Crystal	Space group	Method	Result
BaGdSi4N7	P6_3mc	r2SCAN	electron occupation of the 3p subshell per silicon atom 1.1; centroid of the occupied Si 3p PDOS (E_VBM = 0) -4.87 eV; electron occupation of the 2p subshell per nitrogen atom 4.5; centroid of the occupied N 2p PDOS (E_VBM = 0) -3.19 eV
CaRu2GaC	Cmcm	r2SCAN	electron occupation of the 4d subshell per ruthenium atom 7.3; centroid of the occupied Ru 4d PDOS (E_F = 0) -2.80 eV; electron occupation of the 4s subshell per gallium atom 1.2; centroid of the occupied Ga 4s PDOS (E_F = 0) -7.24 eV; electron occupation of the 4p subshell per gallium atom 2.4; centroid of the occupied Ga 4p PDOS (E_F = 0) -2.94 eV
Er5Si3C	P6_3/mcm	r2SCAN	ρ_calc 8.11 g/cm^3
CaPt4Ga2Al	R-3m	r2SCAN	bare intraband plasma frequency ħω_p 5.76 eV; lowest bare plasma energy over all polarisations 4.45 eV; energy of the lowest plasmon mode 12.97 eV; plasmonic quality factor −ε_1/ε_2 at 633 nm 0.47; solar absorptance at zero transmittance 34 %; daylight transmittance of a 10 nm film 29 %
Cs5IF4	C2/m	r2SCAN+rVV10	m_h* (∥ b) 0.47 mₑ
ZrFe2B2	I4/mmm	r2SCAN	N(E_F) 0.29 per eV per atom
Sr2Rh2O7	Fd-3m	r2SCAN	logarithmic volume derivative of the magnetic moment 0.04; bulk modulus B 154 GPa
C16H30N2O4	C2	r2SCAN+rVV10 shifted to the HSE06 gap	threshold energy for direct absorption of 1 per micrometer 6.71 eV; calculated onset–gap separation (E_onset − E_gap) 0.07 eV; threshold energy for direct absorption of 10 per micrometer 7.09 eV; direct optical absorption coefficient α at λ = 589 nm 0.00 per μm; ideal PCE at 0.5 μm absorber thickness (direct transitions only) 0.0 %
La2Ni3Si2	P2_1/c	r2SCAN	electron occupation of the 3p subshell per silicon atom 3.1; centroid of the occupied Si 3p PDOS (E_F = 0) -3.04 eV
MgCu6Ga6	Immm	r2SCAN	average volume per atom 14 Å³ per atom
Y2Pd5Pt5	Pmmm	r2SCAN	L* 83; a* 0.00; CIELAB b* 3; CIELAB chroma C* 3
V6InAl	Pm-3	r2SCAN	logarithmic volume derivative of the magnetic moment 2.52; bulk modulus B 117 GPa